Computed values

Within DD-RSH-CAM with spin-orbit coupling, Ba2HfO4 in I4/mmm is found to have a calculated band gap of 6.08 eV.

Within DFT-r2SCAN, Cs2Mg2PtTiSb2O12 in P21/m (no spin) is found to have a volume of 17.3 Å³ per atom.

Within r2SCAN+U, the (010) surface plane of monoclinic CuMg4O5 in C2/m is found to have a surface energy of 1.00 J/m².

Within DFT-HSE06, orthorhombic AlLa2O6Y in Cmc2_1 is found to have a calculated band gap of 5.59 eV.

Within r2SCAN+rVV10, hexagonal N6Pb2Sc5Zr2 in P6_3/mmc is found to have a density of 7.05 g/cm³, a cohesive energy of 6.31 eV/atom and a states at Fermi level of 0.15 per eV per atom.

The (010) surface plane of orthorhombic AlC4NSi4 in Cmc2_1 was studied in DFT-r2SCAN, where its surface energy equals 2.46 J/m².

triclinic Co25Fe2Mn11 in P-1 was studied in DFT-r2SCAN, where its formation energy equals -0.09 eV per atom.

Within HSE06, as a correction to r2SCAN, the (210) surface plane of orthorhombic HfLaO6Ta in Pna2_1 (against: SiC) (remark: about 0.6 eV more on a face of like energy) is found to have an ionisation energy by HSE06 of 7.14 eV and an electron affinity by HSE06 of 1.38 eV.

monoclinic Ni6RhZr2 in C2/m was studied in DFT-r2SCAN (remark: the magnetic order is undecided), where its largest atomic moment equals 0.23 μB, its magnetisation equals 0.10 T, its size of the spin polarisation at Fermi level equals 23 % and its lead of parallel spins over the best other order equals 0.0 meV per magnetic atom.

monoclinic Bi7C20In9Pb4TeTi8Zr28 in Cm was studied in DFT-r2SCAN, where its density equals 7.45 g/cm³, its energy above competing phases equals 54 meV/atom, its cohesive energy equals 5.95 eV/atom and its states at Fermi level equals 0.28 per eV per atom.

The (0001) surface plane of rhombohedral As2KPd4 in R-3m (slab: large) was studied in DFT-r2SCAN, where its adsorption energy of H by r2SCAN equals 0.03 eV.

triclinic CdCu2Ge3S8 in P1 was studied in DFT-r2SCAN, where its magnetic moment equals 0.00 μB per atom.

Within DFT-r2SCAN, triclinic Cs2Li2O4Si in P-1 is found to have a bulk modulus of 44 GPa.

rhombohedral Ag6F12Mg in R-3 was studied in DFT-r2SCAN, where its calculated band gap equals 0.00 eV.

Within the study of a defect (r2SCAN, against HSE06's band edges), H in an interstitial position in triclinic Li3Nb2O6W in P-1 is found to have a defect's formation energy in mid-gap, under the growth that favours it of 2.93 eV.

rhombohedral InNa2S4Sc in R-3m was studied in DFT-r2SCAN, where its magnetic moment equals 0.00 μB per atom.

Within r2SCAN+U with 0 eV on Ni, triclinic Ga3NiO16V4 in P-1 (element: O, u: Ni 0) is found to have an energy of a vacancy of O in a face of 0.42 eV.

Within r2SCAN, against HSE06's band edges, H in an interstitial position in triclinic Ag20Ge10OS20 in P-1 is found to have a defect's donor level, below the conduction-band bottom of 0.51 eV, a defect's deepest level, from the nearer band edge of 0.51 eV, a defect's acceptor level, above the valence-band top of 1.15 eV and a formation energy of interstitial H⁺ at the valence-band top of 0.42 eV.

The (110) surface of NbNi8InGa6 in Pm-3m was studied in RPBE, where its adsorption energy of C by RPBE equals 2.02 eV.

tetragonal Al6Co8NaSb2 in P4/mmm was studied in DFT-r2SCAN, where its mean surface energy of the equilibrium shape equals 0.66 J/m², its share of the equilibrium shape on its main form of face equals 75 %, its flatness of the equilibrium shape equals 5.9 and its elongation of the equilibrium shape equals 1.

The (110) surface plane of monoclinic OTa3V in Cm was studied in DFT-r2SCAN, where its surface energy equals 2.11 J/m².

Within r2SCANh, triclinic AlCa7O48SbSr16W7 in P1 is found to have a calculated band gap of 4.20 eV.

rhombohedral Pd2Te3 in R-3c was studied in DFT-r2SCAN, where its formation energy equals -0.30 eV per atom.

In experiments on Si (Fd-3m), the bulk modulus is 98 GPa (diamond). Within DFT-r2SCAN, diamond cubic Si is found to have a bulk modulus of 97 GPa.